Calculated properties

Crystal	Case	Method	Remark	Result
amorphous InGaZnO_x (In/Ga/Zn molar ratio 3/2/1)	In atom (bonded to 5 O; to 6 O without the defect; 2.88 Å from the defect) at an O vacancy holding two H (charge 0; as two H on metals; the missing O was bonded to 2 In and 2 Ga; nearest metals Ga at 1.6 Å, Ga at 1.9 Å, In at 2.9 Å, In at 3.4 Å and In at 3.5 Å)	LAK on r²SCAN geometries	such values missed their lab check, which had only other elements; a learned potential made the glass; includes a lasting rearrangement of the glass	C_Q(¹¹⁵In) -189 MHz
a-In2O3	In atom (bonded to 5 O; 3.98 Å from the defect) at an O vacancy with one H 2.8 Å away (charge -1; as H on metal; the missing O was bonded to 4 In; the metals nearest to the vacant site are In at 1.8 Å, In at 2.1 Å, In at 2.1 Å, In at 2.6 Å and In at 3.7 Å)	LAK on r²SCAN geometries	such values missed their lab check, which had only other elements; a learned potential made the glass; it may ionize in a larger cell; metals trap two of the electrons, and in HSE06 such forms are almost never as stable as charge +1	C_Q(¹¹⁵In) 126 MHz
amorphous In-Ga-O with In:Ga = 1:1	In atom (neighbours O at 2.01, 2.07, 2.13, 2.15 and 2.30 Å; nearest metal Ga at 3.03 Å; 2.38 Å from the defect) at an O vacancy (charge +2; the missing O was bonded to 3 In and 1 Ga; nearest metals In at 2.4 Å, In at 2.5 Å, Ga at 2.7 Å, In at 2.7 Å and Ga at 3.2 Å)	HSE06 on r²SCAN geometries	such values missed their lab check, which had only other elements; a learned potential made the glass; the structure isn't a minimum in HSE06	C_Q(¹¹⁵In) -334 MHz; η_Q 0.86
amorphous In-Ga-Zn oxide (In:Ga:Zn = 2:1:3)	In atom (neighbours O at 2.09, 2.12, 2.17 and 2.19 Å; H at 1.80 Å; nearest metal In at 3.29 Å; 1.8 Å from the defect) at an O vacancy holding one H (charge -1; as H on metal; the missing O was bonded to 3 In and 1 Zn; nearest metals In at 2.0 Å, Zn at 2.4 Å, In at 2.4 Å, In at 2.5 Å and Zn at 2.9 Å)	LAK on r²SCAN geometries	such values missed their lab check, which had only other elements; a learned potential made the glass; metals trap two of the electrons, and in HSE06 such forms are almost never as stable as charge +1; includes a lasting rearrangement of the glass	C_Q(¹¹⁵In) -324 MHz; η_Q 0.62
amorphous In-Ga-O with In:Ga = 2:1	In atom (bonded to 6 O; 3.08 Å from the defect) at an O vacancy with one H 4.4 Å away (charge +1; as H on metal; the missing O was bonded to 1 In and 2 Ga; the metals nearest to the vacant site are Ga at 2.1 Å, Ga at 2.5 Å, In at 2.7 Å, In at 3.1 Å and Ga at 3.2 Å)	r2SCAN meta-GGA	such values missed their lab check, which had only other elements; a learned potential made the glass	C_Q(¹¹⁵In) 271 MHz; η_Q 0.37
amorphous In-Ga-O with In:Ga = 1:2	In atom (bonded to 5 O; to 6 O without the defect; 2.90 Å from the defect) at interstitial H (charge -1; as a hydroxyl; nearest metals Ga at 2.4 Å, Ga at 2.6 Å, In at 2.7 Å, Ga at 2.9 Å and In at 2.9 Å)	HSE06 on r²SCAN geometries	such values missed their lab check, which had only other elements; a learned potential made the glass; metals trap two of the electrons, and in HSE06 such forms are almost never as stable as charge +1; includes a lasting rearrangement of the glass	C_Q(¹¹⁵In) 404 MHz
amorphous In-Ga-O with In:Ga = 3:1	In atom (with a share of the trapped electrons; neighbours O at 2.13, 2.16, 2.22 and 2.23 Å; nearest metal Ga at 2.68 Å; 1.6 Å from the defect) at an O vacancy (charge 0; the missing O was bonded to 2 In and 1 Ga; nearest metals In at 1.6 Å, Ga at 1.6 Å, In at 2.3 Å, In at 3.2 Å and Ga at 3.5 Å)	LAK on r²SCAN geometries	such values missed their lab check, which had only other elements; a learned potential made the glass	C_Q(¹¹⁵In) -149 MHz; η_Q 0.74
amorphous InGaZnO_x (In/Ga/Zn molar ratio 10/1/1)	In atom (bonded to 5 O and 1 H; to 6 O without the defect; 2.30 Å from the defect) at an O vacancy holding one H (charge +1; as H on metal; the missing O was bonded to 3 In and 1 Ga; nearest metals Ga at 1.9 Å, In at 2.3 Å, In at 2.5 Å, In at 2.8 Å and In at 3.5 Å)	LAK on r²SCAN geometries	such values missed their lab check, which had only other elements; a learned potential made the glass	C_Q(¹¹⁵In) -371 MHz
amorphous In-Zn oxide (In:Zn = 1:1)	In atom (with a share of the trapped electrons; neighbours O at 2.11, 2.14, 2.26 and 2.46 Å; nearest metal In at 2.83 Å; 1.69 Å from the defect) at an O vacancy with one H 4.6 Å away (charge -1; as H on metal; the missing O was bonded to 3 In and 1 Zn; the metals nearest to the vacant site are In at 1.7 Å, In at 2.3 Å, In at 2.5 Å, In at 2.5 Å and Zn at 3.5 Å)	r2SCAN meta-GGA	such values missed their lab check, which had only other elements; a learned potential made the glass; it may ionize in a larger cell; metals trap two of the electrons, and in HSE06 such forms are almost never as stable as charge +1	C_Q(¹¹⁵In) -147 MHz; η_Q 0.77
a-InGaZnO4 (cooling rate 3 K/ps)	In atom (with a share of the trapped electrons; neighbours O at 2.09, 2.15, 2.29 and 2.33 Å; nearest metal In at 2.67 Å; 3.69 Å from the defect) at interstitial H (charge -1; as a hydroxyl; nearest metals Ga at 2.4 Å, Zn at 2.4 Å, In at 2.5 Å, In at 2.8 Å and Ga at 3.3 Å)	LAK on r²SCAN geometries	such values missed their lab check, which had only other elements; a learned potential made the glass; it may ionize in a larger cell; metals trap two of the electrons, and in HSE06 such forms are almost never as stable as charge +1; includes a lasting rearrangement of the glass	C_Q(¹¹⁵In) 368 MHz; η_Q 0.78
amorphous InGaZnO_x (In/Ga/Zn molar ratio 4/1/1)	In atom (bonded to 6 O at 2.08 to 2.31 Å), pristine, quenched model 7	LAK on r²SCAN geometries	such values missed their lab check, which had only other elements; a learned potential made the glass	C_Q(¹¹⁵In) -222 MHz
amorphous InGaZnO_x (In/Ga/Zn molar ratio 1/1/2)	In atom (neighbours O at 2.05, 2.11, 2.17, 2.25, 2.27 and 2.55 Å; nearest metal Zn at 3.14 Å; 2.74 Å from the defect) at interstitial H (charge +1; as a hydroxyl; nearest metals Zn at 2.4 Å, In at 2.6 Å, In at 2.7 Å, Zn at 2.9 Å and Zn at 3.0 Å)	LAK on r²SCAN geometries	such values missed their lab check, which had only other elements; a learned potential made the glass	C_Q(¹¹⁵In) -334 MHz; η_Q 0.82
amorphous In-Zn oxide (In:Zn = 2:1)	In atom (bonded to 6 O; 3.76 Å from the defect) at an O vacancy holding one H (charge -1; as H on metal; the missing O was bonded to 3 In; nearest metals In at 1.7 Å, In at 1.9 Å, In at 2.2 Å, In at 3.3 Å and In at 3.7 Å)	r2SCAN meta-GGA	such values missed their lab check, which had only other elements; a learned potential made the glass; it may ionize in a larger cell; metals trap two of the electrons, and in HSE06 such forms are almost never as stable as charge +1; the sign means little, as η is near 1	C_Q(¹¹⁵In) 179 MHz; η_Q 0.99
amorphous In-Zn oxide (In:Zn = 1:5)	In atom (bonded to 5 O; to 6 O without the defect; 2.58 Å from the defect) at an O vacancy (charge 0; the missing O was bonded to 1 In and 3 Zn; nearest metals Zn at 1.6 Å, Zn at 2.1 Å, Zn at 2.3 Å, In at 2.6 Å and Zn at 3.3 Å)	HSE06 on r²SCAN geometries	such values missed their lab check, which had only other elements; a learned potential made the glass	C_Q(¹¹⁵In) 266 MHz
amorphous InGaZnO_x (In/Ga/Zn molar ratio 2/3/1)	In atom (with a share of the trapped electrons; neighbours O at 2.14, 2.15, 2.19 and 2.23 Å; nearest metal In at 2.92 Å; 2.05 Å from the defect) at an O vacancy holding one H (charge -1; as H on metal; the missing O was bonded to 2 In and 2 Ga; nearest metals In at 1.6 Å, In at 2.1 Å, Ga at 2.2 Å, Ga at 2.3 Å and Zn at 3.4 Å)	LAK on r²SCAN geometries	such values missed their lab check, which had only other elements; a learned potential made the glass; metals trap two of the electrons, and in HSE06 such forms are almost never as stable as charge +1; the sign means little, as η is near 1	C_Q(¹¹⁵In) 211 MHz; η_Q 0.97
amorphous In-Zn oxide (In:Zn = 5:1)	In atom (bonded to 5 O at 2.08 to 2.22 Å), defect-free, quenched sample 7	r²SCAN with semicore states	such values missed their lab check, which had only other elements; a learned potential made the glass	C_Q(¹¹⁵In) -212 MHz
amorphous In-Ga-Zn oxide (In:Ga:Zn = 3:1:2)	In atom (bonded to 6 O; 3.85 Å from the defect) at an O vacancy with one H 2.0 Å away (charge -1; as H on metal; the missing O was bonded to 3 In; the metals nearest to the vacant site are In at 1.7 Å, In at 1.7 Å, In at 2.2 Å, Ga at 3.6 Å and Ga at 3.6 Å)	HSE06 on r²SCAN geometries	such values missed their lab check, which had only other elements; a learned potential made the glass; metals trap two of the electrons, and in HSE06 such forms are almost never as stable as charge +1	C_Q(¹¹⁵In) 204 MHz
amorphous InGaZnO_x (In/Ga/Zn molar ratio 1/1/4)	In atom (bonded to 5 O; to 6 O without the defect; 3.41 Å from the defect) at interstitial H (charge -1; as a hydroxyl; nearest metals Zn at 2.4 Å, Ga at 2.6 Å, Zn at 2.6 Å, Ga at 2.7 Å and Zn at 2.8 Å)	LAK on r²SCAN geometries	such values missed their lab check, which had only other elements; a learned potential made the glass; the structure isn't a minimum in HSE06; it may ionize in a larger cell; metals trap two of the electrons, and in HSE06 such forms are almost never as stable as charge +1; includes a lasting rearrangement of the glass; the sign means little, as η is near 1	C_Q(¹¹⁵In) 253 MHz
amorphous In-Zn-O with In:Zn = 1:3	In atom (bonded to 5 O; to 6 O without the defect; 3.79 Å from the defect) at interstitial H (charge +1; as a hydroxyl; nearest metals Zn at 2.3 Å, Zn at 2.5 Å, In at 2.6 Å, In at 2.9 Å and Zn at 2.9 Å)	HSE06 on r²SCAN geometries	such values missed their lab check, which had only other elements; a learned potential made the glass; includes a lasting rearrangement of the glass	C_Q(¹¹⁵In) 293 MHz
amorphous InGaZnO_x (In/Ga/Zn molar ratio 3/1/1)	In atom (bonded to 5 O; 3.77 Å from the defect) at an O vacancy (charge 0; the missing O was bonded to 3 In; nearest metals In at 1.7 Å, In at 1.9 Å, In at 2.0 Å, In at 3.6 Å and Zn at 3.7 Å)	LAK on r²SCAN geometries	such values missed their lab check, which had only other elements; a learned potential made the glass	C_Q(¹¹⁵In) -227 MHz
amorphous In-Ga-Zn oxide (In:Ga:Zn = 2:1:2)	In atom (with a share of the trapped electrons; neighbours O at 2.17, 2.21, 2.28, 2.29 and 2.33 Å; nearest metal In at 2.84 Å; 3.04 Å from the defect) at interstitial H (charge -1; as a hydroxyl; nearest metals Zn at 2.5 Å, In at 2.7 Å, In at 2.8 Å, In at 3.0 Å and Zn at 3.1 Å)	r2SCAN meta-GGA	such values missed their lab check, which had only other elements; a learned potential made the glass; metals trap two of the electrons, and in HSE06 such forms are almost never as stable as charge +1; includes a lasting rearrangement of the glass	C_Q(¹¹⁵In) -101 MHz; η_Q 0.47
amorphous InGaZnO_x (In/Ga/Zn molar ratio 1/3/6)	In atom (bonded to 5 O at 2.05 to 2.17 Å), pristine, quenched model 8	LAK on r²SCAN geometries	such values missed their lab check, which had only other elements; a learned potential made the glass	C_Q(¹¹⁵In) -147 MHz
amorphous In-Ga-Zn oxide (In:Ga:Zn = 1:3:2)	In atom (bonded to 6 O; to 5 O without the defect; 2.98 Å from the defect) at interstitial H (charge +1; as a hydroxyl; nearest metals Ga at 2.4 Å, Zn at 2.6 Å, In at 3.0 Å, Ga at 3.1 Å and Zn at 3.3 Å)	r2SCAN meta-GGA	such values missed their lab check, which had only other elements; a learned potential made the glass	C_Q(¹¹⁵In) -316 MHz; η_Q 0.67